r²SCAN molecular dynamics predicts that one impact of a neutral 50 eV Ar atom on (100) face of TiN with no adsorbed species (incident at 75° from the normal, on a line that passes 1.24 Å from N at the top and 1.97 Å from Ti 0.2 Å below the top, slab at 0 K, depths below the host's highest atom, negative above it) (remark: one trajectory, not a mean) has a kinetic energy (KE) of the substrate atoms at a simulation time of 0.8 fs of 0.00 eV, a kinetic energy (KE) of the substrate atoms at a simulation time of 5 fs of 0.00 eV, a kinetic energy (KE) of the substrate atoms at a simulation time of 9.2 fs of 0.00 eV, a kinetic energy (KE) of the substrate atoms at a simulation time of 13.4 fs of 0.00 eV, a kinetic energy (KE) of the substrate atoms at a simulation time of 17.6 fs of 0.00 eV and a kinetic energy (KE) of the substrate atoms at a simulation time of 21.8 fs of 0.00 eV.